{"compound": "CaCd2ZnTe4", "space_group": "R3m", "method": "SG4", "remark": "doubtful", "average high-frequency dielectric constant": 7.798, "n_avg (long-wavelength limit, mean over directions)": 2.792}
{"compound": "SrCaPtZn", "space_group": "F-43m", "method": "HISS+SOC", "electronic DOS in a window of about ±0.2 eV centered on the Fermi energy [states/eV per atom]": 0.588, "⟨vF⟩ [10⁵ m/s]": 6.832}
{"compound": "VGe2", "space_group": "I4/mmm", "system": "+5.4% [001]/[110] shear strain", "method": "PBEsol+DMFT", "maximum long-time d-shell magnetic moment in the paramagnetic phase [μB]": 0.208, "highest instantaneous on-site magnetic moment of the d electrons [μB]": 1.906, "quasiparticle mass enhancement factor m*/mb": 1.257}
{"compound": "Fe2BiSbO8", "space_group": "Immm", "system": "+0.8% uniaxial strain along [100]", "method": "DFT-LDA", "magnetic moment per atom [μB/atom]": 0.00}
{"compound": "Li4AgCl5", "space_group": "R-3m", "method": "DFT (PBEsol)", "K0 [GPa]": 37}
{"compound": "Sc6InN7", "space_group": "R-3", "method": "GW (G0W0@HSE06)", "theoretical E_gap [eV]": 1.83}
{"compound": "HfZrGe2O8", "space_group": "I-4m2", "method": "r2SCAN+D3(BJ)", "Γ-point frequency of the computational cell's topmost phonon branch [cm⁻¹]": 922.6, "alloy formation enthalpy from the I41/amd parent compounds ZrGeO4 and HfGeO4 [meV/atom]": 0.233}
{"compound": "Ti2NiSi2", "space_group": "P4/mbm", "method": "r2SCAN+rVV10", "ΔHf [eV per atom]": -0.78}
{"compound": "Cs4TeHI", "space_group": "I4mm", "method": "r2SCAN meta-GGA", "cell volume per atom [Å³ per atom]": 48.0}
{"compound": "BaSrPd2Zn2", "space_group": "P-3m1", "method": "PET-OMAD-S (machine-learned potential)", "K0 [GPa]": 52}
{"compound": "SrGa2SiN4", "space_group": "I-42m", "method": "PET-MAD-S 1.6 (machine-learned potential)", "K0 [GPa]": 151}
{"compound": "CsLiPdF6", "space_group": "P312", "method": "PBEsol+U", "cell volume per atom [Å³ per atom]": 17.3}
{"compound": "Ca2O5I", "space_group": "C2", "method": "DFT (PBEsol)", "cell volume per atom [Å³ per atom]": 15.7}
{"compound": "Pt2Cu5Ni", "space_group": "I4/mmm", "system": "+2% (100) biaxial strain, out-of-plane dimension fixed", "method": "r2SCAN+SOC", "strain energy Es [meV/atom]": 12.71, "average in-plane stress (tensile positive) [GPa]": 7.947}
{"compound": "Ge2STe", "space_group": "R3m", "method": "HSE06 hybrid DFT", "theoretical lowest direct band-gap energy E_dir [eV]": 1.005}
{"compound": "RbPN2", "space_group": "Fd-3m", "method": "DFT-LDA", "ΔHf [eV per atom]": -0.91}